CsBa4Hf2Ta3O16 [P4/mmm] / r²SCAN / magnetic moment per atom 0.0 μ_B/atom
CsGeBr3 [P2_12_12_1, no. 19] / HSE06+D3 / magnetic moment per atom 0.0 μ_B/atom
LiBaCuS2 [Fddd, no. 70] / r²SCAN / magnetic moment per atom 0.0 μ_B/atom
NiGa2O4 [P4_122, no. 91] / r²SCANh / magnetic moment per atom 0.0 μ_B/atom
RaBON [R3c] / r²SCAN+D4 / magnetic moment per atom 0.0 μ_B/atom
Pd15BeZnBi7 [P1, no. 1] / r²SCAN / magnetic moment per atom 0.0 μ_B/atom
BiSn5Se6 [P2_1/m, no. 11] / rev-vdW-DF2 / magnetic moment per atom 0.0 μ_B/atom
HfTi3Ge4Sb4 [Pmma, no. 51] / r²SCAN / magnetic moment per atom 0.0 μ_B/atom